DFT results

barium manganese rhodium oxide Ba2MnRhO6 (space group No. 225) | r2SCAN+U | magnetization M 0.58 μB/atom
sodium palladium hydride Na2PdH3 (space group No. 47) | r2SCANh | magnetization M 0.01 μB/atom
Pd(BF4)F3 (space group No. 13) | r²SCAN (remark: the magnetic order is undecided) | magnetization M 0.06 μB/atom
lutetium thallium nitride Lu3TlN (space group No. 221) | r²SCAN | magnetization M 0.00 μB/atom
potassium molybdenum arsenide KMo3As3 (space group No. 176) | r2SCAN+rVV10 | magnetization M 0.00 μB/atom
edgarbaileyite (Hg6Si2O7) | PBE | magnetization M 0.00 μB/atom
ordered Cs0.6Rb0.4Au (space group No. 12) | PBE | magnetization M 0.00 μB/atom
NaNiMnO4 (space group P21/m) | r²SCAN | magnetization M 0.29 μB/atom